{"compound": "cubic BAs", "system": "interstitial H atom", "method": "DD-RSH-CAM", "dNN(H–B) at q = +1 [Å]": 1.25, "dNN(H–B) at q = 0 [Å]": 1.20, "dNN(H–B) at q = -1 [Å]": 1.21}
{"compound": "B4C", "space_group": "Cm", "system": "H replacing C, Wyckoff 2a site, 4-fold coordinated by B, mean neighbour distance 1.56 Å", "method": "DD-RSH-CAM", "dNN(H–B) at q = +1 [Å]": 1.26, "off-center distance of the H dopant, charge state +1 [Å]": 0.89, "dNN(H–B) at q = 0 [Å]": 1.31, "off-center distance of the H dopant, charge state 0 [Å]": 0.92, "dNN(H–B) at q = -1 [Å]": 1.25, "off-center distance of the H dopant, charge state -1 [Å]": 0.94}